SrBF5 in Pmn21 by HSE12 => onset of strong absorption (10 per μm) 11.32 eV, reflectance at 589 nm 2.779 %, refractive index at 589 nm 1.400, extinction coefficient at 589 nm 0.000, refractive index at 193 nm 1.445, extinction coefficient at 193 nm 0.000